Q: What does r2SCAN give for Y2ScN3 in P-3m1, #164?
A: The enthalpy of formation is -1.98 eV atom⁻¹.

Task: estimate the r2SCAN result for the (201) surface plane of CaPtGe in P213, #198.
Answer: γ_surf 1.01 J/m^2

Task: estimate the HSE06 result for BaCaMgP2 in P3m1, #156.
Answer: calculated min. direct gap 2.31 eV and bandgap calculated with spin–orbit coupling (SOC) 2.09 eV

Q: What does r2SCAN give for Cu3Ti3S8 in R-3m, #166?
A: The rigidity modulus is 28 GPa and the E is 77 GPa.

Task: estimate the r2SCAN+U result for orthorhombic La2CoO4.
Answer: compression modulus 135 GPa

Task: estimate the r2SCAN result for SrScSi4N7 in P63mc, #186.
Answer: crystal density 3.94 g/cm^3, E_compound − E_competing phases -24 meV atom⁻¹ and cohesive energy per atom 5.97 eV atom⁻¹

Task: estimate the r2SCAN result for the (210) surface plane of MoIrSi in Pnma, #62.
Answer: γ_surf 2.37 J/m^2

Q: What does r2SCAN give for the (116) surface of chalcopyrite BeSnAs2 in I-42d?
A: The γ_surf is 0.90 J/m^2.

Q: What does r2SCAN give for the (21-31) surface plane of Mg2RhCu3 in R-3m, #166?
A: The γ_surf is 1.53 J/m^2.

Q: What does r2SCAN+rVV10 give for Mg2Ga2Se5 in P-3m1?
A: The crystal density is 4.64 g/cm^3, the E_compound − E_competing phases is 8 meV atom⁻¹ and the cohesive energy per atom is 3.62 eV atom⁻¹.

Q: What does r2SCAN give for K2SiAs2 in Ibam, #72?
A: The enthalpy of formation is -0.59 eV atom⁻¹.

Task: estimate the HSE06 result for Cs4AsH in Pmmm, #47.
Answer: calculated band gap 0.00 eV

Q: What does r2SCAN+U give for Ruddlesden-Popper Sr3Cr2O7 in I4/mmm, #139?
A: The crystal density is 5.41 g/cm^3 and the E_compound − E_competing phases is 14 meV atom⁻¹.

When LaCl3 (P63/m) is measured, the density is 3.86 g/cm³ (single crystal) and the cohesive energy is 4.84 eV per atom (heats of formation).
Task: estimate the r2SCAN+rVV10 result for hexagonal LaCl3 (spin-paired calculation).
Answer: crystal density 3.87 g/cm^3 and cohesive energy per atom 4.89 eV atom⁻¹

Q: What does r2SCAN give for the (-211) surface plane of BaBi6V4O20 in P-1, #2 (remark: may be polar)?
A: The γ_surf is 0.68 J/m^2.

Task: estimate the r2SCAN result for WNi2 in Immm, #71.
Answer: enthalpy of formation -0.04 eV atom⁻¹

Task: estimate the PBEsol result for the (11-22) surface of HfZr5N6 in P63/mcm.
Answer: vacuum work function 3.66 eV

Task: estimate the AFQMC on cohesion (with the RPA's size correction) result for In2Ti2O7 in C2/m, #12.
Answer: atomisation energy per atom calculated with AFQMC 5.645 eV atom⁻¹ and correlation share of E_coh 42 %

Q: What does HSE06, with r2SCAN's spin-orbit correction give for SrZnAsF in P4/nmm?
A: The calculated absorber band gap in the cell is 1.42 eV.

Q: What does r2SCAN+rVV10 give for InAsTe in Pnma, #62?
A: The calculated band gap is 0.47 eV.

Experiment gives HCl (solid) a bulk modulus of 0.79 GPa.
Q: What does r2SCAN+rVV10 give for HCl in Cmc21, #36?
A: The compression modulus is 8 GPa.

Task: estimate the r2SCAN+U result for Cs2Ni3F8 in C2/m, #12.
Answer: enthalpy of formation -2.50 eV atom⁻¹

Q: What does r2SCAN give for the (114) surface plane of ordered In2Se0.5S2.5 in Imma, #74?
A: The γ_surf is 0.45 J/m^2.

Q: What does HSE06 give for Sr2BeO3 in Cmce, #64?
A: The calculated min. direct gap is 5.63 eV and the bandgap calculated with spin–orbit coupling (SOC) is 5.50 eV.